First-principles data

Task: estimate the HSE06 result for NbInTlCsTe4 (space group I222) (remark: doubtful: it includes the strain energy of another functional's geometry).
Answer: alloy formation enthalpy from the I-42m parent compounds CsTl2NbTe4 and CsIn2NbTe4 -1.972 meV per atom